Calculated properties

Q: What does PET-OMAD-S (machine-learned potential) give for an In-on-Zn substitution (InZn) in LiNbO3-type GeO3Zn [#161] (1 out of 8)?
A: The ΔE_sub is 0.63 eV.